First-principles data

## tantalum disilicide, thin (0001)-oriented layer, about 9 Å thick, with Hf for the outermost Ta
DFT-PBEsol results
mean distance to the closest neighbouring atom: 2.595 Å
thickness excluding van der Waals radii: 6.832 Å
separation between a replacement atom and the closest atom in the rest of the thin film: 2.671 Å

## wurtzite InSb (space group P63mc), (10-10) surface, 4.0 Å film
DFT-r2SCAN results
mean distance to the closest neighbouring atom: 2.811 Å
z_max − z_min of the slab's atomic positions: 2.206 Å
smallest interatomic separation: 2.811 Å

## rhombohedral Bi2Se3 (space group R-3m), sheet, 3 layers
PBE+D3(BJ) results
mean distance to the closest neighbouring atom: 2.904 Å
thickness excluding van der Waals radii: 26.04 Å
mean spacing of neighbouring layers: 9.512 Å

## ScNbSi2 (space group Pmn21), (100) surface, 3.7 Å film
DFT-PBEsol results
mean distance to the closest neighbouring atom: 2.512 Å
z_max − z_min of the slab's atomic positions: 2.216 Å
smallest interatomic separation: 2.401 Å

## ScAl5N6 (space group C2/m), (010) surface, 4.4 Å film
DFT-r2SCAN results
mean distance to the closest neighbouring atom: 2.018 Å
z_max − z_min of the slab's atomic positions: 2.953 Å
smallest interatomic separation: 1.982 Å

## Hg3Zn2Se2Te3 (space group R3m), (11-20) surface, 6.7 Å film
DFT-PBE results
mean distance to the closest neighbouring atom: 2.626 Å
z_max − z_min of the slab's atomic positions: 5.132 Å
smallest interatomic separation: 2.422 Å

## gallium monoselenide (space group P63/mmc), (11-20) surface, 7.7 Å film
DFT-PBE results
remark: doubtful: the cells may differ in a second way, such as a distortion that only some of them made, so their differences needn't come from the stated change
mean distance to the closest neighbouring atom: 2.595 Å
z_max − z_min of the slab's atomic positions: 7.054 Å
smallest interatomic separation: 2.468 Å

## Ga3AlN2P2 (space group Cm), (010) surface, 3.5 Å film
DFT-r2SCAN results
mean distance to the closest neighbouring atom: 1.947 Å
z_max − z_min of the slab's atomic positions: 3.167 Å
smallest interatomic separation: 1.803 Å

## WMoO6 (space group Amm2), 2D form, 1 layer
rev-vdW-DF2 results
mean distance to the closest neighbouring atom: 1.809 Å
thickness excluding van der Waals radii: 6.401 Å
unit-cell edge length a: 3.746 Å
length of lattice vector b: 3.772 Å

## Co3Pd (space group Pmmm), (110) surface, 6.2 Å film
DFT-PBEsol results
mean distance to the closest neighbouring atom: 2.419 Å
z_max − z_min of the slab's atomic positions: 4.302 Å
smallest interatomic separation: 2.344 Å

## orthorhombic tungsten diphosphide, (010) surface, 5.6 Å film
DFT-PBEsol results
mean distance to the closest neighbouring atom: 2.302 Å
z_max − z_min of the slab's atomic positions: 4.583 Å
smallest interatomic separation: 2.224 Å

## WMoS2Se2 (space group Pm), 2D form, 2 layers
r2SCAN+D3(BJ) results
mean distance to the closest neighbouring atom: 2.445 Å
thickness excluding van der Waals radii: 9.612 Å
mean spacing of neighbouring layers: 6.389 Å

## wurtzite cadmium(II) telluride, (11-20) surface, 11.5 Å film
DFT-PBEsol results
mean distance to the closest neighbouring atom: 2.770 Å
z_max − z_min of the slab's atomic positions: 9.534 Å
smallest interatomic separation: 2.736 Å

## MoReSe4 (space group Cm), 2D form, 1 layer
rev-vdW-DF2 results
mean distance to the closest neighbouring atom: 2.523 Å
thickness excluding van der Waals radii: 3.619 Å
unit-cell edge length a: 3.220 Å
length of lattice vector b: 5.743 Å

## hexagonal trirubidium antimonide, (0001) surface, 11.1 Å film
DFT-PBEsol results
mean distance to the closest neighbouring atom: 3.679 Å
z_max − z_min of the slab's atomic positions: 9.256 Å
smallest interatomic separation: 3.629 Å

## AlBN2 (space group R3m), (11-20) surface, 8.5 Å film
DFT-r2SCAN results
mean distance to the closest neighbouring atom: 1.591 Å
z_max − z_min of the slab's atomic positions: 7.409 Å
smallest interatomic separation: 1.456 Å

## anticotunnite dirubidium sulfide, (010) surface, 10.1 Å film
DFT-PBEsol results
mean distance to the closest neighbouring atom: 3.157 Å
z_max − z_min of the slab's atomic positions: 8.460 Å
smallest interatomic separation: 3.125 Å

## Zn2SSe (space group Cm), (010) surface, 5.8 Å film
DFT-PBEsol results
mean distance to the closest neighbouring atom: 2.307 Å
z_max − z_min of the slab's atomic positions: 4.284 Å
smallest interatomic separation: 2.241 Å

## Sn3SSeTe (space group P3m1), (11-20) surface, 6.4 Å film
DFT-r2SCAN results
mean distance to the closest neighbouring atom: 2.669 Å
z_max − z_min of the slab's atomic positions: 4.442 Å
smallest interatomic separation: 2.415 Å

## ZnSiCS (space group R3m), (11-20) surface, 9.9 Å film
DFT-PBEsol results
mean distance to the closest neighbouring atom: 1.976 Å
z_max − z_min of the slab's atomic positions: 9.441 Å
smallest interatomic separation: 1.764 Å

## BiSbSTe2 (space group R3m), sheet, 2 layers
PBE+D3(BJ) results
mean distance to the closest neighbouring atom: 2.945 Å
thickness excluding van der Waals radii: 16.75 Å
mean spacing of neighbouring layers: 9.508 Å

## Fe2NiNO (space group I4mm), (110) surface, 7.9 Å film
DFT-PBE results
mean distance to the closest neighbouring atom: 1.940 Å
z_max − z_min of the slab's atomic positions: 6.237 Å
smallest interatomic separation: 1.881 Å

## Ga4AlN5 (space group I-4), (100) surface, 3.5 Å film
DFT-PBEsol results
mean distance to the closest neighbouring atom: 1.888 Å
z_max − z_min of the slab's atomic positions: 2.528 Å
smallest interatomic separation: 1.792 Å

## HgZnS2 (space group R3m), (11-20) surface, 5.9 Å film
DFT-r2SCAN results
mean distance to the closest neighbouring atom: 2.328 Å
z_max − z_min of the slab's atomic positions: 4.498 Å
smallest interatomic separation: 2.262 Å